{"compound": "HfSiO4", "space_group": "I41/amd", "system": "Si on Hf's site next to interstitial H, charge +2, spin 1/2, about C1 symmetry, nucleus: O with 1 Si at 1.67 Å and 1 Hf at 2.15 Å, with the most spin", "method": "r²SCAN on HSE06 geometries", "¹⁷O quadrupolar coupling constant CQ [MHz]": -10.2, "∫(ρ↑ − ρ↓) dV over the atom's Voronoi cell [electrons]": 0.635}
{"compound": "baddeleyite (ZrO2)", "system": "Rh-on-Zr substitution, charge -2, spin 1/2, about C1 symmetry, nucleus: O with 3 Zr at 2.04 to 2.20 Å, 4.63 Å from the atom with the most spin", "method": "PBEsol on HSE06 geometries", "remark": "this charge is never the stable one; the sign means little, as η is near 1", "¹⁷O quadrupolar coupling constant CQ [MHz]": -0.76}